Within HSE, a Ta atom occupying a Mg lattice site (Ta_Mg) in tetragonal MgZnSe2 (P-4m2) (ordered alloy) is found to have a nearest-neighbour Ta–Se distance, charge state +3 of 2.40 Å and a Δr(Ta) from the lattice site, q = +3 of 0.01 Å.